Computed values

| formula | symmetry | system | theory | result |
|---|---|---|---|---|
| NiSbTe | P3m1 | - | LDA | V/N 21.1 Å³ per atom |
| La₃AuGa₂ | P4/mmm | - | HSE06 | ΔHf -0.67 eV/atom |
| Li₄MgN₂ | R3̄m | - | PET-OMat-S (machine-learned potential) | single-crystal elastic constant C44 25.70 GPa; Hill-averaged Poisson ratio 0.262; longitudinal sound velocity vl (polycrystalline) 7.912 km s⁻¹; polycrystalline shear wave velocity 4.492 km s⁻¹; θD from elastic constants 669.1 K |
| tetragonal PbTiO₃ | P4mm | +2% biaxial strain parallel to (110), zero out-of-plane strain | GW (G0W0@HSE06) | theoretical energy gap 3.91 eV |